| crystal | space group | theory | result |
|---|---|---|---|
| Nb12Sn3Te | Pmmm | r²SCAN | Fermi-level DOS including spin-orbit effects 1.05 per eV per atom |
| RhPtZn4 | C2/m | r²SCAN | Fermi-level DOS including spin-orbit effects 0.29 per eV per atom; E_coh (SOC) 3.13 eV per atom |
| Hf2Co2Cu | No. 71 | r²SCAN | Fermi-level DOS including spin-orbit effects 0.69 per eV per atom; E_coh (SOC) 5.27 eV per atom |
| AuZnBi | No. 63 | r2SCAN+rVV10 | Fermi-level DOS including spin-orbit effects 0.29 per eV per atom |
| LaAuIn | No. 189 | r²SCAN | Fermi-level DOS including spin-orbit effects 0.43 per eV per atom |
| Y8Ge3CTe4 | No. 166 | r2SCAN+rVV10 | Fermi-level DOS including spin-orbit effects 0.09 per eV per atom |
| NiRuPt14 | No. 38 | r²SCAN | Fermi-level DOS including spin-orbit effects 1.31 per eV per atom; E_coh (SOC) 5.15 eV per atom |
| Y6MgTe8 | No. 225 | r2SCAN+rVV10 | Fermi-level DOS including spin-orbit effects 0.28 per eV per atom |
| Y2AgSb4 | No. 115 | r2SCAN+rVV10 | Fermi-level DOS including spin-orbit effects 0.40 per eV per atom |
| NbMn4Sn | No. 216 | r²SCAN | Fermi-level DOS including spin-orbit effects 0.73 per eV per atom |
| Mg6PtAu2 | Immm | r²SCAN | Fermi-level DOS including spin-orbit effects 0.41 per eV per atom |
| CsCuZrTe2S | No. 63 | r2SCAN+rVV10 | Fermi-level DOS including spin-orbit effects 0.02 per eV per atom |
| Y3Ir2Au | No. 123 | r²SCAN | Fermi-level DOS including spin-orbit effects 0.44 per eV per atom |
| Ta2V3Ge | No. 166 | r²SCAN | Fermi-level DOS including spin-orbit effects 0.86 per eV per atom |
| TiTaCo | No. 69 | r²SCAN | Fermi-level DOS including spin-orbit effects 0.87 per eV per atom; E_coh (SOC) 5.77 eV per atom |
| YFeSb2 | No. 129 | r²SCAN | Fermi-level DOS including spin-orbit effects 0.35 per eV per atom |